Crystal & Space group & Case & Theory & Remark & ΔE$_f$ [eV] \\
\hline
Fr3As & P63/mmc & neutral As interstitial, 24-atom cell, As-rich & PET-MAD-S 1.6 (machine-learned potential) & - & -1.0 \\
Zr5TiN6 & P-3m1 & neutral N vacancy (site 1 of 3), 36-atom cell, from the pure elements & DFT-r2SCAN & - & 3.6 \\
IrNiCu$_2$Al$_4$ intermetallic & #35 & neutral antisite Cu on the Al sublattice (Cu$_\text{Al}$) (site 2 of 3), 32-atom host supercell, chemical potentials taken from the elemental phases & DFT-HSE06 & doubtful: it includes the strain energy of another functional's geometry & 0.1 \\
iron cobalt nickel sulfide FeCoNi$_4$S$_8$ & #119 & neutral interstitial Co (Co$_\text{i}$), 28-atom host supercell, chemical potentials taken from the elemental phases & AM05 & doubtful: it includes the strain energy of another functional's geometry & -0.3 \\
manganese indium nitride Mn$_7$InN$_2$ & #123 & neutral N vacancy (V$_\text{N}$), 40-atom host supercell, chemical potentials taken from the elemental phases & DFT-r2SCAN & - & 2.1 \\
zinc chromium gallium selenide Zn$_2$Cr$_3$GaSe$_8$ & #166 & neutral Se vacancy (V$_\text{Se}$) (next to 3 Cr and 1 Zn), 28-atom host supercell, chemical potentials taken from the elemental phases & MACE-MPA-0 (machine-learned potential) & not the ground state & 2.4 \\
Ga$_7$P$_2$As$_5$ & #8 & neutral antisite As on the P sublattice (As$_\text{P}$) (site 2 of 2), 28-atom host supercell, chemical potentials taken from the elemental phases & DFT (LDA) & doubtful: it includes the strain energy of another functional's geometry & 0.1 \\
Zn7SSe6 & Imm2 & neutral Zn interstitial, 28-atom cell, from the pure elements & DFT-r2SCAN & - & 3.2 \\